Simulation summary

ZrHf3N4 (space group No. 221) was studied in LAK, where its volume per atom equals 11.9 Å^3/atom.

Within DFT-PBEsol, PdPtRhCr (space group No. 99) ((100) in-plane biaxial strain of -1.5%) is found to have a volume per atom of 13.4 Å^3/atom.

B2 CuTi (space group Pm-3m) was studied in WC, where its density of states within about 0.2 eV of the Fermi energy equals 0.865 states/eV per atom, its mean carrier speed at the Fermi energy equals 2.909 10⁵ m/s, its spin polarisation near the Fermi level equals 1.53 % and its largest atomic spin magnetic moment equals 0.483 μB.

Within DFT-PBEsol, tetragonal PdS (+2.4% strain along the [100] axis, no transverse cell relaxation) is found to have a calculated band gap Eg of 0.00 eV. When PdS (P42/m) is measured, the band gap is 1.6 eV (approximate, n-type).

TaNb5C3N3 (space group No. 156) was studied in DFT-r2SCAN, where its calculated density equals 8.955 g/cc, its mean distance to the closest neighbouring atom equals 2.232 Å, its a-axis lattice constant equals 3.002 Å, its unit-cell edge length c equals 17.19 Å and its average distance from the Ta site to its 6 nearest neighbors equals 2.251 Å.

Within PET-OMat-S (machine-learned potential), Pd6ScTe (space group No. 123) is found to have a volume per atom of 16.6 Å^3/atom.

Within HSEsol, WHf4CN4 (space group No. 107) is found to have a calculated band gap Eg of 0.00 eV.

Within DFT (LDA), Fe2Si (space group No. 164) (-0.8% [0001] uniaxial strain) is found to have a volume per atom of 10.1 Å^3/atom.

Nb2Hf3Se9Te (space group No. 156) was studied in rVV10, where its density of states within about 0.4 eV of the Fermi energy equals 0.357 states/eV per atom.

Al4GaSc3N8 (space group No. 8) was studied in DFT-PBEsol, where its conduction-band effective mass equals 0.34 m_e.

NbGe2 (space group No. 139) ((001) in-plane biaxial strain of +0.75%) was studied in DFT-HSE06, where its volume per atom equals 16.3 Å^3/atom.

NiCr5Nb6 (space group No. 71) (-2.4% [001] uniaxial strain) was studied in DFT-r2SCAN, where its maximum first-shell bond length around nickel equals 2.723 Å and its average Poisson strain equals 0.981 %.